DFT results

r2SCAN predicts that Al on the Hg site in Cd<sub>2</sub>HgS<sub>2</sub>Se (space group Cmc2<sub>1</sub>) (sublattice concentration 1/6) has a lattice parameter along the a axis of 12.64 Å, a b-axis length of 7.306 Å, a c-axis lattice parameter of 6.911 Å, an average distance from the dopant site to its 4 nearest neighbors of 2.367 Å and a volume change per atom of -0.428 %.
HSE12s gives NiTa<sub>2</sub>O<sub>6</sub> (100) (space group P4<sub>2</sub>/mnm) (7.1 Å thick film) a total magnetic moment per atom of 0.22 μB per atom.
HSE06 gives the (100) surface of AgZnVO4 (space group I-4) (7.6 Å film) an electron affinity (EA) of 4.10 eV.
HSE06 predicts that the (110) surface of RbTlS (space group C2/m) (8.4 Å film) has an ionization potential (IP) of 3.81 eV.